Computed values

Formula	Space group	System	Functional	Remark	Result
AlMo3	Pm-3n, no. 223	O_i center, additional low-energy O_i geometry, neighbours Al ×1 and Mo ×2, nearest pristine-lattice Al site at 1.41 Å	DFT-r2SCAN	rough, from a coarse k-mesh	Ω_rel 9.5 Å^3
monoclinic HfO2	P21/c	Sn on Hf's site next to a vacancy of O, in its lowest form at each charge	DFT-HSE06	not checked against measurements	V_rel (q = +2, EF = VBM) 0.1 Å^3; trace of the relaxation volume tensor for q = +2, EF at the CBM 0.2 Å^3; dΔE_f/dε for (001) in-plane biaxial strain (positive in tension), q = +2, εF = 0 at the VBM 45 meV/%; dE_f/dε (uniaxial stress ∥ [100], tensile ε > 0, q = +2, EF = E_VBM) 44 meV/%
silicon-I	-	Co_Si center, lowest-energy structure taken separately for each charge	DFT-HSE06	-	V_rel (q = -2, EF = VBM) -0.2 Å^3; trace of the relaxation volume tensor for q = -2, EF at the CBM 5.4 Å^3; dΔE_f/dε for (001) in-plane biaxial strain (positive in tension), q = -2, εF = 0 at the VBM 2 meV/%; dE_f/dε (uniaxial stress ∥ [110], tensile ε > 0, q = -2, EF = E_VBM) 1 meV/%
A-type lanthanum(III) oxide	-	N_O-V_O pair, lowest-energy structure taken separately for each charge	DD-r²SCAN	not checked against measurements	V_rel (q = 0) 6.1 Å^3
B2 ruthenium aluminide	-	Ru_Al center	RPBE	not checked against measurements	Ω_rel 2.2 Å^3; total magnetization change on defect formation 2.3 μB; strain derivative of the formation energy under tensile biaxial strain in the (001) plane -28 meV/%; formation energy change per unit tensile strain under [100] uniaxial stress -10 meV/%
α-titanium	P6_3/mmc, no. 194	Ni_Ti center	DFT-PBEsol	this method missed its lab check	Ω_rel -8.1 Å^3; strain derivative of the formation energy under tensile biaxial strain in the (001) plane 58 meV/%; formation energy change per unit tensile strain under [100] uniaxial stress 17 meV/%
zincite (zinc(II) oxide)	-	Be_i center, in the most stable geometry along its diffusion pathway	DFT-r2SCAN	not checked against measurements	V_rel (q = +2, EF = VBM) 13.3 Å^3; trace of the relaxation volume tensor for q = +2, EF at the CBM 16.6 Å^3
beta-gallia	C2/m, no. 12	Sc_Ga center, lowest-energy structure taken separately for each charge	DD-r²SCAN	not checked against measurements	V_rel (q = 0) 6.3 Å^3; rate of change of formation energy with (001) in-plane biaxial tensile strain at charge 0 -115 meV/%; slope of defect formation energy vs. axial tensile strain, uniaxial stress in the [100] direction, q = 0 -27 meV/%
zinc-blende gallium(III) arsenide	-	Mn_Ga center, lowest-energy structure taken separately for each charge	DFT-r2SCAN	-	V_rel (q = -1, EF = VBM) 3.4 Å^3; trace of the relaxation volume tensor for q = -1, EF at the CBM -14.3 Å^3; dΔE_f/dε for (001) in-plane biaxial strain (positive in tension), q = -1, εF = 0 at the VBM -18 meV/%; dE_f/dε (uniaxial stress ∥ [110], tensile ε > 0, q = -1, EF = E_VBM) -9 meV/%
wurtzite gallium(III) nitride	P6_3mc, no. 186	P_N-P_N pair, lowest-energy structure taken separately for each charge	DFT-HSE06	not checked against measurements	V_rel (q = +2, EF = VBM) 27.2 Å^3; trace of the relaxation volume tensor for q = +2, EF at the CBM 39.4 Å^3; dΔE_f/dε for (001) in-plane biaxial strain (positive in tension), q = +2, εF = 0 at the VBM -412 meV/%; lowest slope of formation energy vs. tensile strain among defect orientations, uniaxial stress along [100], charge +2, Fermi level at the valence band maximum -224 meV/%; strain coefficient of the formation energy (tension positive) for uniaxial loading along [100] with free lateral relaxation, most positive over orientations, charge +2, Fermi level at EV 29 meV/%
anatase (titania)	-	Cr_Ti center, lowest-energy structure taken separately for each charge	DFT-r2SCAN	not checked against measurements	V_rel (q = 0) -2.2 Å^3
AlTa2C	P6_3/mmc, no. 194	V_C–H complex, hydrogen with 6 Ta in its first coordination shell	DFT-r2SCAN	rough, from a coarse k-mesh	Ω_rel -3.7 Å^3
rock-salt TiC	Fm-3m	vacancy of C	DFT-r2SCAN	not checked against measurements	Ω_rel 0.7 Å^3; strain derivative of the formation energy under tensile biaxial strain in the (001) plane -16 meV/%; formation energy change per unit tensile strain under [100] uniaxial stress -7 meV/%
Nb	Im-3m	W on Nb's site next to a vacancy of Nb, in the lowest form on its migration path	RPBE	a rival form or path lies close; the same calculation in PBEsol missed its lab check	Ω_rel -10.2 Å^3
alpha-quartz SiO2	P3221	vacancy of Si next to interstitial Li, in its lowest form at each charge	DD-r²SCAN	not checked against measurements	V_rel (q = -2, EF = VBM) 10.9 Å^3; trace of the relaxation volume tensor for q = -2, EF at the CBM -30.4 Å^3
aluminum antimonide	F-43m, no. 216	scandium replacing aluminum at the intrinsic stacking fault on the (111) plane, net charge 0 e	r²SCAN (VASP)	-	defect relaxation volume away from the fault, in the bulk-like region 13.1 Å^3
tungsten	Im-3m, no. 229	Zn_W-V_W pair, in the most stable geometry along its diffusion pathway	RPBE	the same calculation in PBEsol missed its lab check	Ω_rel -6.6 Å^3
molybdenum	Im-3m, no. 229	Ti_Mo-V_Mo pair, in the most stable geometry along its diffusion pathway	DFT-r2SCAN	a rival form or path lies close; the same calculation in PBEsol missed its lab check	Ω_rel -5.6 Å^3
bcc tantalum metal	-	Rh_Ta center	RPBE	the same calculation in PBEsol missed its lab check	Ω_rel -5.3 Å^3; strain derivative of the formation energy under tensile biaxial strain in the (110) plane 61 meV/%; formation energy change per unit tensile strain under [100] uniaxial stress 15 meV/%
corundum (aluminium oxide)	-	Al_i center, lowest-energy structure taken separately for each charge	DFT-r2SCAN	not checked against measurements	V_rel (q = +1, EF = VBM) 21.8 Å^3; trace of the relaxation volume tensor for q = +1, EF at the CBM 29.7 Å^3; dΔE_f/dε for (001) in-plane biaxial strain (positive in tension), q = +1, εF = 0 at the VBM -376 meV/%; dE_f/dε (uniaxial stress ∥ [100], tensile ε > 0, q = +1, EF = E_VBM) -133 meV/%
MgO	Fm-3m	N on O's site next to interstitial H, in its lowest form at each charge	DFT-r2SCAN	not checked against measurements	V_rel (q = 0) 5.3 Å^3; rate of change of formation energy with (001) in-plane biaxial tensile strain at charge 0 -77 meV/%; strain derivative of the defect formation energy for uniaxial stress along [110] (tensile strain positive), charge state 0, minimum over defect orientations -55 meV/%; strain sensitivity of the defect formation energy under [110] uniaxial tensile stress, signed maximum over orientations (q = 0) -18 meV/%
germanium	Fd-3m, no. 227	substitutional Zr on the Ge site at the (111) extrinsic stacking fault, net charge 0 e	r²SCAN (VASP)	-	defect relaxation volume away from the fault, in the bulk-like region 5.4 Å^3
bixbyite indium sesquioxide	Ia-3, no. 206	Zr_In center, lowest-energy structure taken separately for each charge	DFT-HSE06	not checked against measurements	V_rel (q = +1, EF = VBM) -0.6 Å^3; trace of the relaxation volume tensor for q = +1, EF at the CBM 5.3 Å^3; lowest (most negative or least positive) strain derivative of the formation energy among defect orientations, (001) biaxial tension, charge state +1, Fermi level at the valence band maximum 0 meV/%; maximum dE_f/dε over defect orientations for biaxial tensile strain in the (001) plane, q = +1, EF at the VBM 12 meV/%; lowest slope of formation energy vs. tensile strain among defect orientations, uniaxial stress along [110], charge +1, Fermi level at the valence band maximum -3 meV/%; strain coefficient of the formation energy (tension positive) for uniaxial loading along [110] with free lateral relaxation, most positive over orientations, charge +1, Fermi level at EV 9 meV/%
dinickel silicide	Pnma, no. 62	P_i center	DFT-r2SCAN	a host atom left its site as it relaxed	ΔV_rel, 192-site supercell 18.9 Å^3; minimum interatomic distance between the defect atom and Ni 2.03 angstrom; net atomic charge of the P defect atom from Bader analysis -0.53 e
AlTiN2	I4_1/amd, no. 141	H interstitial migration, highest-energy TS for 3D migration, H coordination: 1 N + 1 Ti	DFT-r2SCAN	rough, from a coarse k-mesh	Ω_rel 3.0 Å^3
zirconium orthosilicate	I4_1/amd, no. 141	V_O-V_O pair, lowest-energy structure taken separately for each charge	DFT-HSE06	not checked against measurements	V_rel (q = +1, EF = VBM) -2.7 Å^3; trace of the relaxation volume tensor for q = +1, EF at the CBM 1.7 Å^3
tetragonal rutile stannic oxide	-	Si_Sn center, lowest-energy structure taken separately for each charge	DFT-HSE06	not checked against measurements	V_rel (q = +1, EF = VBM) -11.6 Å^3; trace of the relaxation volume tensor for q = +1, EF at the CBM -2.8 Å^3
zinc-blende silicon carbide	-	B_C-N_C pair, lowest-energy structure taken separately for each charge	DFT-HSE06	not checked against measurements	V_rel (q = +1, EF = VBM) 1.9 Å^3; trace of the relaxation volume tensor for q = +1, EF at the CBM 1.5 Å^3; lowest (most negative or least positive) strain derivative of the formation energy among defect orientations, (001) biaxial tension, charge state +1, Fermi level at the valence band maximum -62 meV/%; maximum dE_f/dε over defect orientations for biaxial tensile strain in the (001) plane, q = +1, EF at the VBM 15 meV/%; lowest slope of formation energy vs. tensile strain among defect orientations, uniaxial stress along [110], charge +1, Fermi level at the valence band maximum -34 meV/%; strain coefficient of the formation energy (tension positive) for uniaxial loading along [110] with free lateral relaxation, most positive over orientations, charge +1, Fermi level at EV 50 meV/%
MnP-type NiSi	Pnma	P on Si's site	DFT-PBEsol	not checked against measurements	Ω_rel -0.4 Å^3; strain derivative of the formation energy under tensile biaxial strain in the (001) plane -4 meV/%; formation energy change per unit tensile strain under [100] uniaxial stress 1 meV/%
molybdenum disilicide	I4/mmm, no. 139	Co_Mo center	DFT-r2SCAN	it's magnetic in only some functionals	ΔV_rel, 225-site supercell -3.2 Å^3; minimum interatomic distance between the defect atom and Si 2.59 angstrom; net atomic charge of the Co defect atom from Bader analysis -0.03 e; m_loc(Co defect), sign relative to the total moment of the cell 1.35 μB
m-zirconium oxide	-	C_O-V_O pair, lowest-energy structure taken separately for each charge	DFT-HSE06	not checked against measurements	V_rel (q = -2, EF = VBM) 5.8 Å^3; trace of the relaxation volume tensor for q = -2, EF at the CBM 6.9 Å^3; dΔE_f/dε for (001) in-plane biaxial strain (positive in tension), q = -2, εF = 0 at the VBM -160 meV/%; dE_f/dε (uniaxial stress ∥ [100], tensile ε > 0, q = -2, EF = E_VBM) -123 meV/%
zinc-blende SiGe	-	H_i center, ordered phase of the alloy, lowest-energy point on the hopping path	DFT-PBEsol	not checked against measurements	V_rel (q = -1, EF = VBM) 0.4 Å^3; trace of the relaxation volume tensor for q = -1, EF at the CBM 3.5 Å^3